We ran HSE06 on Pd5HgP [P4/mmm] (r2SCAN structure) and found that its mean Fermi velocity is 7.84 ×10⁵ m/s. We ran r²SCAN + SOC on MgPt₅As [P4/mmm] (cell and coordinates from the r²SCAN meta-GGA) and found that its mean Fermi velocity is 5.37 ×10⁵ m/s. We ran r2SCAN on SrPdCd₂ [Cmcm] (crystal structure from r2SCAN, cell edges a, c, b in order of increasing length) and found that its mean Fermi velocity is 6.67 ×10⁵ m/s. We ran r²SCAN + SOC on NbNiB [Cmcm] (r²SCAN geometry, c < a < b setting) and found that its mean Fermi velocity is 3.72 ×10⁵ m/s. We ran PBEsol on Ir2P [Fm-3m] (r2SCAN structure) (remark: the lattice has imaginary phonons at 295 K in one or more functionals) and found that its mean Fermi velocity is 11.2 ×10⁵ m/s. When A15 triniobium aluminide (cell and coordinates from the r²SCAN meta-GGA) is calculated with HSE06 (remark: the lattice has imaginary phonons at 295 K in one or more functionals), the mean Fermi velocity is 3.43 ×10⁵ m/s. We ran HSE06 on cubic niobium carbide (cell and coordinates from the r²SCAN meta-GGA) and found that its mean Fermi velocity is 9.94 ×10⁵ m/s. We ran HSE06 on Pd₅CdAs [P4/mmm] (cell and coordinates from the r²SCAN meta-GGA) and found that its mean Fermi velocity is 8.72 ×10⁵ m/s. When KHgAs [P6₃/mmc] (cell and coordinates from the r²SCAN meta-GGA) is calculated with LAK (remark: without dispersion, so weakly bound layers or chains may lie too far apart; its Fermi surface is small, so slight doping could change this greatly; it has a gap, or nearly one, in some functional, so may be no metal), the mean Fermi velocity is 5.16 ×10⁵ m/s. When Ni3Pb2S2 [R-3m] (r2SCAN structure) is calculated with PBEsol, the mean Fermi velocity is 3.01 ×10⁵ m/s. When B2 MgTl [Pm-3m] (r2SCAN structure) is calculated with r2SCAN, the mean Fermi velocity is 15.7 ×10⁵ m/s. We ran LAK on BaPt5 [P6/mmm] (r2SCAN structure) and found that its mean Fermi velocity is 5.62 ×10⁵ m/s. We ran r2SCAN on YNiP [P6₃/mmc] (cell and coordinates from the r²SCAN meta-GGA) and found that its mean Fermi velocity is 4.48 ×10⁵ m/s. We ran HSE06 on LuAgSn [P6̄2m] (cell and coordinates from the r²SCAN meta-GGA) and found that its mean Fermi velocity is 5.65 ×10⁵ m/s. When TiRuGe [Ima2] (r²SCAN geometry, c < a < b setting) is calculated with PBEsol, the mean Fermi velocity is 2.37 ×10⁵ m/s. When body-centered cubic mercury (cell and coordinates from the r²SCAN meta-GGA) is calculated with LAK (remark: the lattice has imaginary phonons at 295 K in one or more functionals), the mean Fermi velocity is 11.4 ×10⁵ m/s. We ran r2SCAN on HfPdGe [P2₁/m] (r2SCAN cell and atomic positions, with c > a > b) and found that its mean Fermi velocity is 3.19 ×10⁵ m/s. We ran HSE06 on La₆Pd₁₃Zn₄ [Im3̄m] (cell and coordinates from the r²SCAN meta-GGA) and found that its mean Fermi velocity is 4.79 ×10⁵ m/s. When Y4PdGa12 [Im-3m] (r2SCAN structure) is calculated with LAK, the mean Fermi velocity is 6.99 ×10⁵ m/s. When YRuGa₃ [Pm3̄m] (cell and coordinates from the r²SCAN meta-GGA) is calculated with r²SCAN + SOC, the mean Fermi velocity is 4.88 ×10⁵ m/s. We ran PBEsol on ZrNiGa [P6̄2m] (cell and coordinates from the r²SCAN meta-GGA) and found that its mean Fermi velocity is 3.73 ×10⁵ m/s. We ran r2SCAN on TlS [R-3m] (r2SCAN structure) (remark: without dispersion, so weakly bound layers or chains may lie too far apart; its Fermi surface is small, so slight doping could change this greatly; it has a gap, or nearly one, in some functional, so may be no metal) and found that its mean Fermi velocity is 3.72 ×10⁵ m/s. When LaNi2B2C [I4/mmm] (r2SCAN structure) is calculated with PBEsol, the mean Fermi velocity is 5.14 ×10⁵ m/s. We ran r²SCAN + SOC on cubic Laves phase Al2La [Fd-3m] (r2SCAN structure) and found that its mean Fermi velocity is 4.71 ×10⁵ m/s.